Calculated properties

[DFT-PBEsol] Sr2Rh3AgSb4 in P-4m2, no. 115, neutral rhodium vacancy (4-fold site), 30-atom cell, μi = μi(pure element): defect formation energy = 0.39 eV
[DFT-HSE06] SrAg2Te2 in I4/mmm, no. 139, neutral tellurium vacancy, 25-atom cell, μi = μi(pure element) (remark: doubtful: it includes the strain energy of another functional's geometry): defect formation energy = 2.02 eV
[DFT-r2SCAN] ordered Ga0.25Al0.75P0.75As0.25 in Amm2, no. 38, neutral gallium-on-arsenic antisite, 32-atom cell, μi = μi(pure element): defect formation energy = 3.01 eV
[DFT-r2SCAN] La2Ir4CuGa3 in P-4m2, no. 115, neutral native copper interstitial, 30-atom cell, μi = μi(pure element): defect formation energy = 1.42 eV
[DFT-PBEsol] MgRh6SiAs3 in P-6m2, no. 187, neutral magnesium-on-arsenic antisite, 33-atom cell, μi = μi(pure element): defect formation energy = 1.13 eV
[DFT-r2SCAN] AgCu2I4 in P-42m, no. 111, neutral iodine vacancy, 28-atom cell, μi = μi(pure element): defect formation energy = 1.16 eV
[DFT-HSE06] Pb3Se2Te in P2/m, no. 10, neutral tellurium vacancy, 24-atom cell, μi = μi(pure element) (remark: doubtful: it includes the strain energy of another functional's geometry): defect formation energy = 2.09 eV
[DFT-r2SCAN] Mg4In4Sn in I4/mmm, neutral Mg interstitial, 27-atom cell, from the pure elements: defect formation energy = 1.95 eV
[DFT-HSE06] CaLaIr in Pnma, no. 62, neutral lanthanum vacancy, 24-atom cell, μi = μi(pure element) (remark: doubtful: it includes the strain energy of another functional's geometry): defect formation energy = 2.65 eV
[DFT-HSE06] La3YGa4 in P4/mmm, neutral C interstitial, 32-atom cell, from the pure elements (remark: doubtful: it includes the strain energy of another functional's geometry): defect formation energy = 0.41 eV
[DFT-PBEsol] RbBe2F5 in C2, neutral Be vacancy, 32-atom cell, from the pure elements: defect formation energy = 11.39 eV
[r2SCAN+SOC] NbCo in P6_3/mmc, no. 194, neutral niobium vacancy (6-fold site), Nb-rich environment, 36 atoms per supercell (remark: doubtful: it includes the strain energy of another functional's geometry): defect formation energy = 2.81 eV
[DFT (LDA)] Sc6Sb3AsSe2 in C2/m, no. 12, neutral selenium-on-scandium antisite (site 1 of 2), 36-atom cell, μi = μi(pure element) (remark: doubtful: it includes the strain energy of another functional's geometry): defect formation energy = 3.18 eV
[PET-OMAD-S (machine-learned potential)] PtAgCu3 in I4mm, no. 107, neutral platinum vacancy, 45-atom cell, μi = μi(pure element): defect formation energy = 1.47 eV
[PET-OMAD-S (machine-learned potential)] MgScZn3 in P21/m, neutral Zn vacancy (3-fold site), 40-atom cell, from the pure elements: defect formation energy = 1.51 eV
[rMS-RPBEl] ordered Hf0.75Zr0.25N in R3m, no. 160, neutral nitrogen vacancy (site 3 of 4), 32-atom cell, μi = μi(pure element) (remark: doubtful: it includes the strain energy of another functional's geometry): defect formation energy = 3.26 eV
[DFT-PBEsol] La2Pd3AgP4 in P-4m2, no. 115, neutral palladium vacancy (4-fold site), 40-atom cell, μi = μi(pure element): defect formation energy = 1.46 eV
[DFT-r2SCAN] beta-FeSO4, neutral oxygen vacancy (1-fold site), 48-atom cell, μi = μi(pure element): defect formation energy = 3.04 eV
[DFT-PBEsol] YScCu in I4mm, no. 107, neutral scandium vacancy, 27-atom cell, μi = μi(pure element): defect formation energy = 1.43 eV
[DFT-r2SCAN] ordered Hg0.4Zn0.6S0.8Se0.2 in I-4m2, no. 119, neutral zinc-on-mercury antisite, 30-atom cell, μi = μi(pure element): defect formation energy = -1.49 eV
[AM05] La2MnNiO6 in P21/c, neutral O interstitial, 40-atom cell, from the pure elements (remark: doubtful: it includes the strain energy of another functional's geometry): defect formation energy = 1.62 eV
[optB86b-vdW] Cs2NH5 in Cm, no. 8, neutral hydrogen vacancy (site 1 of 4), 32-atom cell, μi = μi(pure element) (remark: doubtful: it includes the strain energy of another functional's geometry): defect formation energy = 0.83 eV
[DFT-r2SCAN] CoHfF6 in Fm-3m, neutral Hf vacancy, 32-atom cell, from the pure elements (remark: doubtful): defect formation energy = 13.51 eV
[DFT-r2SCAN] Mg3PdCu in Cmcm, no. 63, neutral copper-on-magnesium antisite (site 2 of 3), 30-atom cell, μi = μi(pure element): defect formation energy = 0.69 eV